DFT results

the rutile GeO₂(100) surface (13.3 Å thick layer) was studied in rigid-ion Morse (force field), where its γ_surf equals 2.10 J/m2.
Within MEAM (force field), the (11-20) surface of NiPt [P-6m2] (9.5 Å film) is found to have a γ_surf of 2.03 J/m2.
Within r2SCAN, the (11-20) surface of CoNiAs2 [P-3m1] (7.2 Å film) is found to have a γ_surf of 1.16 J/m2.
Within revPBE+D3(BJ), the cubic Ba₂AgSb(110) surface [No. 225] (14.8 Å thick layer) (remark: doubtful: it includes the strain energy of another functional's geometry) is found to have a γ_surf of 0.68 J/m2.
Within PBE, the trigonal GaAl₂Sb₃(11-20) surface [No. 156] (6.6 Å thick layer) is found to have a γ_surf of 0.53 J/m2.
the rhombohedral ordered Na₀.₇₅Li₀.₂₅I(10-10) surface [No. 166] (3.9 Å thick layer) was studied in PET-OMat-S (machine-learned potential), where its γ_surf equals 0.16 J/m2.
Within PET-OMat-S (machine-learned potential), the tetragonal MoGeSi(100) surface [No. 107] (6.6 Å thick layer) is found to have a γ_surf of 2.11 J/m2.
Within PET-MAD-S 1.6+D3(BJ) (machine-learned potential), the (11-20) surface of BaCaF4 [R-3m] (4.1 Å film) is found to have a γ_surf of 0.51 J/m2.
Within PBEsol, the (11-20) surface of PdInSn2 [P-3m1] (8.9 Å film) is found to have a γ_surf of 0.70 J/m2.
Within PET-OMat-S (machine-learned potential), the orthorhombic MoPAs(010) surface [No. 36] (11.6 Å thick layer) is found to have a γ_surf of 0.83 J/m2.
the orthorhombic CoNiGe₂(010) surface [No. 26] (11.9 Å thick layer) was studied in PBE, where its γ_surf equals 1.77 J/m2.
Within PBE, the rhombohedral In(10-11) surface [No. 166] (11.5 Å thick layer) is found to have a γ_surf of 0.31 J/m2. As measured, In (phase not stated) has a mean surface energy of 0.674 J/m² (high temperature, printed temperature unit doubtful).